DFT results

Compound, Space group, System, Method, Remark, Result
wurtzite GaN, P63mc, "Si on N's site, charge 0, Cs but nearly C3v symmetry, local vibrational mode: the 2nd highest of 3, in a phonon gap", r²SCAN, -, proportion of the vibrational mode's kinetic energy localised on the silicon of the defect 0.61; fractional contribution to the mode kinetic energy from a Ga neighbour 2.22 Å away from the Si of the defect 0.13; fractional contribution to the mode kinetic energy from a Ga neighbour 2.23 Å away from the Si of the defect 0.06; fractional contribution to the mode kinetic energy from a Ga neighbour 2.26 Å away from the Si of the defect 0.04; angle between the c axis and the displacement of the defect Si atom 79 degrees
beta-silicon nitride, -, "pair made of a B-for-Si substitution and a C-for-Si substitution, charge +1, Cs symmetry, local vibrational mode: the 4th highest of 4 found about its light atoms, mostly of atoms other than the defect's C and B, in a phonon gap", r²SCAN, further local modes may be missing, mode kinetic energy fraction on N at 1.59 Å from the defect B atom (higher value of 2 such neighbors) 0.45; mode kinetic energy fraction on N at 1.59 Å from the defect B atom (lower value of 2 such neighbors) 0.11; squared amplitude of the normalized mass-weighted eigenvector on a Si atom close to the defect 0.11; proportion of the vibrational mode's kinetic energy localised on the boron of the defect 0.09; fraction of the mode's kinetic energy on one N atom 1.58 Å from the defect B atom 0.07